Simulation summary

r²SCAN gives UTc2Cu [P4/mmm] a nearest neighbours (Tc–Cu) of 2.74 Å and a nearest neighbours (U–Tc) of 2.74 Å.
r2SCAN+rVV10 predicts that Y2Se2S [Immm] has an elastic constant (C44) of 11.0 GPa, an elastic constant (C55) of 37.0 GPa and an elastic constant (C66) of 25.3 GPa.